{"formula": "m-HfO2(-111) surface, adsorbate-free", "case": "reaction Si2H6 → SiH3* + SiH3* (dissociative adsorption), 1.31 nm² supercell", "xc": "transition-state theory on rev-vdW-DF2//r²SCAN+rVV10", "remark": "r2SCAN+rVV10 missed its lab check on barriers; a barrierless path may exist; a higher saddle may lie on the way", "log10 of the reaction rate per free site (s⁻¹) from the gas phase at 1 Torr and 100 °C": 4.7, "log10 of the reaction rate per free site (s⁻¹) from the gas phase at 1 Torr and 200 °C": 3.8, "log10 of the reaction rate per free site (s⁻¹) from the gas phase at 1 Torr and 300 °C": 3.3, "log10 of the reaction rate per free site (s⁻¹) from the gas phase at 1 Torr and 400 °C": 2.9, "log10 of the rate constant (s⁻¹) for reaction from the adsorbed state at 100 °C": 7.4, "log10 of the rate constant (s⁻¹) for reaction from the adsorbed state at 200 °C": 8.7}
{"formula": "amorphous GaZnO_x (Ga/Zn = 1/5)", "case": "Zn atom (bonded to 4 O; 3.81 Å from the defect) at an O vacancy holding one H (charge +1; as H on metal; the missing O was bonded to 4 Zn; nearest metals Zn at 1.6 Å, Zn at 2.0 Å, Zn at 2.1 Å, Zn at 2.9 Å and Zn at 3.5 Å)", "xc": "HSE06 on r²SCAN geometries", "remark": "such values missed their lab check; a learned potential made the glass", "C_Q(⁶⁷Zn) [MHz]": 28.5}